Computed values

| compound | space group | theory | result |
|---|---|---|---|
| ZnAg5CuNi | #47 | r2SCAN meta-GGA | average bond length from Ag to its 12 closest atoms 2.791 angstrom |
| Sn2Pd5Ag3Au2 | #8 | DFT (PBEsol) | average bond length from Ag to its 12 closest atoms 2.863 angstrom; average bond length from Pd to its 12 closest atoms 2.856 angstrom |
| Ag2Cu3Pd2 | #8 | r2SCAN meta-GGA | average bond length from Ag to its 12 closest atoms 2.727 angstrom; average bond length from Cu to its 12 closest atoms 2.713 angstrom |